Simulation summary

α-cristobalite SiO2(101) surface with 4.9 single silanol groups per nm², C atom (in C8H22HfN3; bonded to 2 H, N and C; one of 4 alike) of the adsorbed product of the step O-Hf(NEt2)3* + NH3 → O-Hf(NH2)(NEt2)2* + HNEt2 (earlier: Hf(NEt2)4 binds at O-H and loses NEt2 as HNEt2), 0.61 nm⁻² coverage by PBEsol ΔSCF on r2SCAN+rVV10 geometries (remark: not checked against measurements; the product may have lower forms) → core-level C 1s binding-energy shift (relative to C bonded to 2 H, N and C in gaseous Hf(NEt2)4) 0.15 eV